Tl2AgScCl6 (space group I4/m)
functional: r2SCAN+rVV10
ΔE(VB1–VB2): 0.12 eV